C$_{4}$H$_{3}$F$_{2}$N in Pbca, at 3 GPa by GW (G0W0 from r2SCAN) -> calculated minimum direct band gap 5.804 eV